Calculated properties

Within r2SCAN+SOC, a neutral P vacancy (site 2 of 2) in Sc6P3As2Sb [C2/m] (36-atom cell) is found to have a mean density of states in a window of roughly ±0.4 eV centred on E<sub>F</sub> of 0.220 states/eV per atom.
Within LAK, a neutral gallium vacancy defect in tetragonal AgAl<sub>5</sub>Ga [P4/mmm] (28-atom cell) is found to have a mean density of states in a window of roughly ±0.4 eV centred on E<sub>F</sub> of 0.399 states/eV per atom.
tetragonal CoNi<sub>4</sub>Pd [P4mm] was studied in DFT (LDA), where its mean density of states in a window of roughly ±0.4 eV centred on E<sub>F</sub> equals 1.480 states/eV per atom, its spin polarization ratio near the Fermi energy equals -59.30 % and its largest local magnetic moment (spin contribution) equals 1.730 μ_B.
Within DFT-r2SCAN, Heusler MnFe2Al [Fm-3m] (remark: not the ground state) is found to have a mean density of states in a window of roughly ±0.4 eV centred on E<sub>F</sub> of 0.973 states/eV per atom, a spin polarization ratio near the Fermi energy of -46.64 % and a largest local magnetic moment (spin contribution) of 2.746 μ_B.
Within DFT-HSE06, Zn substituting for Au (site 2 of 4) in Au4AgCu2Sn5 [P3m1] (1 in 12) is found to have a mean density of states in a window of roughly ±0.4 eV centred on E<sub>F</sub> of 0.332 states/eV per atom.
cubic ErS [Fm-3m] was studied in DFT-PBEsol (remark: not the ground state), where its mean density of states in a window of roughly ±0.4 eV centred on E<sub>F</sub> equals 3.046 states/eV per atom, its spin polarization ratio near the Fermi energy equals -93.32 % and its largest local magnetic moment (spin contribution) equals 2.336 μ_B.
Within DFT-PBEsol, monoclinic CrFeNb<sub>2</sub>Ru<sub>2</sub> [C2/m] is found to have a mean density of states in a window of roughly ±0.4 eV centred on E<sub>F</sub> of 1.113 states/eV per atom, a spin polarization ratio near the Fermi energy of -6.82 %, a largest local magnetic moment (spin contribution) of 1.310 μ_B and an enthalpy of mixing ΔH<sub>mix</sub> from the R-3m end members Nb<sub>2</sub>CrFe<sub>3</sub> and Nb<sub>2</sub>CrRu<sub>3</sub> of -4.686 meV/atom.
Lithium at the palladium position in tetragonal Mg<sub>3</sub>Pd<sub>2</sub>Pt [P4/mmm] (5.56% Li) was studied in DFT-r2SCAN, where its mean density of states in a window of roughly ±0.4 eV centred on E<sub>F</sub> equals 0.272 states/eV per atom.
Within DFT-r2SCAN, cubic Cu<sub>3</sub>S<sub>4</sub>Ti [P-43m] is found to have a mean density of states in a window of roughly ±0.4 eV centred on E<sub>F</sub> of 0.715 states/eV per atom.
Within DFT-r2SCAN, a neutral Ga interstitial in Sr2MnGaO5 [Ima2] (36-atom cell) is found to have a mean density of states in a window of roughly ±0.4 eV centred on E<sub>F</sub> of 0.039 states/eV per atom, a spin polarization ratio near the Fermi energy of 99.98 %, a total magnetization of the cell of 17 μ_B and a largest local magnetic moment (spin contribution) of 3.627 μ_B.
P substituting for As in YPt5As [P4/mmm] (1 in 4) was studied in DFT-r2SCAN, where its mean density of states in a window of roughly ±0.4 eV centred on E<sub>F</sub> equals 0.250 states/eV per atom.
Within r2SCAN+rVV10, tetragonal AlCoV<sub>2</sub> [I4/mmm] is found to have a mean density of states in a window of roughly ±0.4 eV centred on E<sub>F</sub> of 0.752 states/eV per atom, a spin polarization ratio near the Fermi energy of -1.11 % and a largest local magnetic moment (spin contribution) of 0.954 μ_B.
A Zn dopant on a Ge site (Zn_Ge) in Sr3Ga2GeSi [No. 5] (1-in-5 replacement) was studied in DFT-HSE06, where its mean density of states in a window of roughly ±0.4 eV centred on E<sub>F</sub> equals 0.258 states/eV per atom.
Within DFT-PBEsol, tetragonal In<sub>4</sub>Pd<sub>5</sub>Sc [P4/mmm] is found to have a mean density of states in a window of roughly ±0.4 eV centred on E<sub>F</sub> of 0.398 states/eV per atom.
alpha-SiZr [Pnma] was studied in LAK, where its mean density of states in a window of roughly ±0.4 eV centred on E<sub>F</sub> equals 0.279 states/eV per atom.
InAu3Sn3 [R-3] was studied in SCAN+rVV10, where its mean density of states in a window of roughly ±0.4 eV centred on E<sub>F</sub> equals 0.401 states/eV per atom.
hexagonal GaNTi<sub>2</sub> [P6<sub>3</sub>/mmc] was studied in r2SCAN+D3(BJ)-ATM, where its mean density of states in a window of roughly ±0.4 eV centred on E<sub>F</sub> equals 0.407 states/eV per atom.
Hafnium at the tantalum position in CrB-type BTa (1 in 14) was studied in DFT-r2SCAN, where its mean density of states in a window of roughly ±0.4 eV centred on E<sub>F</sub> equals 0.181 states/eV per atom.
Within DFT-HSE06, tantalum at the tungsten position (next to 2 Mo, 1 Nb and 5 W) in monoclinic MoNbW<sub>4</sub> [C2/m] (1 in 24) (remark: doubtful) is found to have a mean density of states in a window of roughly ±0.4 eV centred on E<sub>F</sub> of 0.359 states/eV per atom.
Within rMS-RPBEl, a neutral boron vacancy defect in trigonal B<sub>2</sub>CaPt<sub>6</sub> [P-31m] (27-atom cell) is found to have a mean density of states in a window of roughly ±0.4 eV centred on E<sub>F</sub> of 0.360 states/eV per atom.
Within rev-vdW-DF2, a neutral Ti-on-Te antisite (next to 1 Mo and 2 W) in W2TiMoTe8 [Pmm2] (24-atom cell) is found to have a mean density of states in a window of roughly ±0.4 eV centred on E<sub>F</sub> of 0.572 states/eV per atom.
Within DFT-r2SCAN, a neutral gallium vacancy defect in tetragonal Ga<sub>2</sub>Ir<sub>2</sub>La [I4/mmm] (25-atom cell) is found to have a mean density of states in a window of roughly ±0.4 eV centred on E<sub>F</sub> of 0.499 states/eV per atom.
trigonal C<sub>6</sub>Si<sub>4</sub>TaTi [P3m1] was studied in mTASK, where its mean density of states in a window of roughly ±0.4 eV centred on E<sub>F</sub> equals 0.148 states/eV per atom.
trigonal GaGeInTe<sub>3</sub> [P3m1] was studied in BLYP, where its mean density of states in a window of roughly ±0.4 eV centred on E<sub>F</sub> equals 0.387 states/eV per atom.